With r2SCAN+rVV10, we obtain for C10H16FeN6O2 (Cc) a nearest neighbours (C–H) of 1.07 Å, a nearest neighbours (O–N) of 1.19 Å, a nearest neighbours (C–N) of 1.36 Å and a nearest neighbours (Fe–N) of 1.62 Å.

Calculations on Mn3GeO6 (R3) with r2SCAN+U yield a nearest neighbours (Ge–O) of 1.88 Å and a nearest neighbours (Mn–O) of 1.90 Å.

Calculations on C₆H₆CdCl₂N₄ (P2₁/c) with r2SCAN+rVV10 yield a nearest neighbours (N–H) of 1.02 Å, a nearest neighbours (C–H) of 1.07 Å, a nearest neighbours (C–N) of 1.33 Å, a nearest neighbours (H–Cl) of 2.13 Å and a nearest neighbours (Cd–N) of 2.33 Å.

Calculations on NbNi₂Rh₆ (C2/m) with DFT (r2SCAN) yield a nearest neighbours (Nb–Rh) of 2.62 Å and a nearest neighbours (Ni–Rh) of 2.63 Å.

Calculations on La₄AsS₂ (Cmcm) with r2SCAN+rVV10 yield a nearest neighbours (La–S) of 2.83 Å and a nearest neighbours (La–As) of 3.01 Å.

With DFT (r2SCAN), we obtain for ScTiCu₄Al₂ (I4₁/amd) a nearest neighbours (Ti–Cu) of 2.57 Å, a nearest neighbours (Cu–Al) of 2.60 Å and a nearest neighbours (Sc–Cu) of 2.68 Å.

Calculations on Hf₂N₂Te (Immm) with DFT (r2SCAN) yield a nearest neighbours (Hf–N) of 2.14 Å and a nearest neighbours (Hf–Te) of 2.96 Å.

With DFT (r2SCAN), we obtain for LaAu₈Al₄ (I4/mmm) a nearest neighbours (Au–Al) of 2.70 Å and a nearest neighbours (La–Au) of 3.06 Å.

Calculations on Ba2Pt4CuIn3 (P-4m2) with DFT (r2SCAN) yield a nearest neighbours (Pt–Cu) of 2.69 Å, a nearest neighbours (Pt–In) of 2.69 Å and a nearest neighbours (Ba–Cu) of 3.55 Å.

With DFT (r2SCAN), we obtain for LiCoPtS₄ (Imma) a nearest neighbours (Co–S) of 2.27 Å, a nearest neighbours (Pt–S) of 2.38 Å and a nearest neighbours (Li–S) of 2.39 Å.

Calculations on Fe₃Ni₄ (Immm) with DFT (r2SCAN) yield a nearest neighbours (Fe–Ni) of 2.47 Å.

Calculations on Zr₄MnBi₂ (I4/mcm) with DFT (r2SCAN) yield a nearest neighbours (Mn–Mn) of 2.68 Å, a nearest neighbours (Zr–Mn) of 2.75 Å and a nearest neighbours (Zr–Bi) of 3.07 Å.